Simulation summary

FeNi2B in Pnma (+1.5% biaxial strain in the (001) plane) was studied in PBEsol, where its density of states N(E) averaged over approximately E_F ± 0.4 eV equals 0.791 states/eV per atom, its spin polarization near the Fermi level equals -48.74 %, its largest local spin magnetic moment μ_spin equals 2.314 μ_B, its strain energy equals 4.592 meV atom⁻¹ and its ⟨σ_∥⟩ (tension positive) equals 5.320 GPa.
CdHg3S2Te2 in R3m was studied in PBEsol, where its second-order elastic constant C44 equals 11.66 GPa, its VRH Poisson's ratio equals 0.367, its longitudinal sound speed in the polycrystalline material equals 3.029 km/s, its transverse sound velocity v_t of the polycrystalline aggregate equals 1.389 km/s and its Debye temperature (elastic) equals 150.3 K.